Formula, Space group, System, Method, Migration energy (Em) for three-dimensional transport [eV], Peak energy of the highest guest-atom jump [eV]
3C-silicon carbide, "F-43m, No. 216", "Si-vacancy-assisted migration of Si-site Te, singly positive, unpaired electrons: 1", HSE06, 6.19, 5.31